Simulation summary

Formula	Method	Remark	Work of separation [J/m²]
In (101)/KInTe$_2$ (100) stack	r2SCAN+rVV10	this method failed a lab check: work of separation	0.305